Computed values

Compound  Space group  System  Method  Result
Mg8Ta3NbO18  P3  -  PBEsol  electron effective mass 1.56 m0
MgH4O2I2  C2/m  S dopant on an I site, 1 of 6 replaced  WC  total magnetic moment per cell 1 Bohr magnetons; maximum spin magnetic moment on a single atom 0.441 Bohr magnetons